We ran DFT-LDA on orthorhombic Fe₄SbAs in Imma (remark: doubtful: it includes the strain energy of another functional's geometry) and found that its energy of mixing ΔE_mix (reference states: Fe₂As and Fe₂Sb, both in space group P4/nmm) is 42.46 meV per atom.